Calculated properties

- AuMg$_3$Pd$_2$Sc$_3$, (10-10) film, about 12 Å thick (on the ordered crystal's own axes), with Ca for the outermost Mg: HSE06 average DOS within approximately ±0.2 eV of the Fermi level 0.604 states/eV per atom
- NiAg2Al5 in R3m, (11-20) surface, 7.1 Å film: HSE12 (remark: doubtful: the cells may differ in a second way, such as a distortion that only some of them made, so their differences needn't come from the stated change) vacuum work function 4.15 eV
- Al$_6$Co$_5$Fe in No. 65, $\mathrm{Al_{Co}}^{0}$ center (site 3 of 3), 36-atom cell, from the pure elements: r2SCAN energy of formation 1.64 eV
- NbRh$_3$ in No. 221, (111) face, 4.4 Å film: HSE06 (remark: doubtful: it includes the strain energy of another functional's geometry) surface energy 2.47 J/m2